We ran CHGNet 0.3.0 (machine-learned potential) on Mg₆Pb₂SSe₄Te₃ (space group Fmm2) (-3% biaxial strain in the (001) plane) and found that its energy relative to the unstrained cell is 2.862 meV/atom and its mean in-plane stress, positive in tension is -0.519 GPa.
We ran r2SCAN+D3(BJ) on PtSSe (space group P3m1) (+1% uniaxial strain along [11-20], other dimensions held) and found that its energy relative to the unstrained cell is 1.131 meV/atom and its uniaxial stress, positive in tension is 1.898 GPa.
We ran r2SCAN on calcium scandate (space group Pnma) (+5.4% shear strain between [100] and [010]) and found that its energy relative to the unstrained cell is 8.384 meV/atom and its shear stress is 4.168 GPa.
When BaFe₂O₆Sr (space group P4/mmm) (+6.75% shear strain between [001] and [100]) is calculated with PET-OMat-S (machine-learned potential), the energy relative to the unstrained cell is 15.29 meV/atom and the shear stress is 5.744 GPa.